With r2SCAN meta-GGA, we obtain for interstitial H near the interface of HfO2 on Si(001) (0.7 Å into the amorphous HfO2 from interface 1, the upper (001) face of Si against HfO2, bonded to 1 O at charge +1, bonded to 1 Hf + 1 Si at charge -1) (remark: one site in one model; one charge is only metastable; its depth differs with its charge; the same calculation in HSE06 missed its lab check) an E_t − E_v (+1/-1), Si of 1.04 eV.

Calculations on a Si vacancy near the interface of SiO2 on Si(111) (1.9 Å into the Si from interface 1, at a site bonded to 4 Si) with HISS (remark: one site in one model; a metastable level in HSE06; a nearby site is lower; a lower state of another sort isn't counted; the same calculation in HSE06 missed its lab check) yield an E_t − E_v (0/-1), Si of 1.25 eV.

With r2SCAN meta-GGA, we obtain for an O vacancy near the interface of Hf0.5Zr0.5O2/SiO2 on the (001) surface of Si (0.6 Å into the amorphous SiO2 from interface 2, the first interface of SiO2 with Hf0.5Zr0.5O2, at a site bonded to 2 Si) (remark: one site in one model; one charge is only metastable; not converged with the cell's size; the same calculation in HSE06 missed its lab check) an E_t − E_v (+2/0), Si of -0.55 eV.

Calculations on a Si vacancy near the interface of Si2N2O on Si(001) (2.1 Å into the Si from interface 2, at a site bonded to 4 Si) with HISS (remark: one site in one model; the same calculation in HSE06 missed its lab check) yield an E_t − E_v (+1/0), Si of 0.50 eV and an E_t − E_v (0/-1), Si of 1.36 eV.

Calculations on a Si vacancy with added 4 H near the interface of Si3N4 on Si(001) (1.2 Å into the Si from interface 1) with HISS (remark: one site in one model; one charge is only metastable; the same calculation in HSE06 missed its lab check) yield an E_t − E_v (+1/0), Si of -0.18 eV.

With HSE06 hybrid DFT, we obtain for interstitial Si near the interface of HfO2/SiO2 on Si(001) (1.7 Å into the amorphous SiO2 from interface 2, the first interface of SiO2 with HfO2, bonded to 2 O at charge +2, bonded to 3 O + 1 Si at charge 0) (remark: one site in one model; one charge is only metastable; includes a wider rearrangement of the stack; not converged with the cell's size; this method missed its lab check) an E_t − E_v (+2/+1), Si of 1.22 eV, a thermodynamic transition level (+2/+1), energy below the conduction band minimum of Si of -0.09 eV, a defect level (+2/+1) above E_V of a-SiO2 of 4.85 eV, an E_c − E(+2/+1), amorphous SiO2 of 2.63 eV, a defect level (+2/+1) above E_V of a-HfO2 of 4.42 eV and an E_c − E(+2/+1), amorphous HfO2 of 1.14 eV.

With HISS, we obtain for an O vacancy near the interface of ZrO2/SiO2 on the (001) surface of Si (4.7 Å into the amorphous ZrO2 from interface 3, the second interface of SiO2 with ZrO2, at a site bonded to 3 Zr) (remark: one site in one model; one charge is only metastable; the glass itself may hold the carrier; the defect moves or rebonds away from this site; not converged with the cell's size; a lower structure may be missing; the same calculation in HSE06 missed its lab check) an E_t − E_v (+2/-1), Si of 1.56 eV.

With HSE06 hybrid DFT, we obtain for the near-interfacial P_Si defect with H incorporated in Si4O5N2-on-Si(001) (1.0 Å into the Si from interface 1) (remark: one site in one model; a metastable level; this method missed its lab check) an E_t − E_v (+2/+1), Si of 0.35 eV.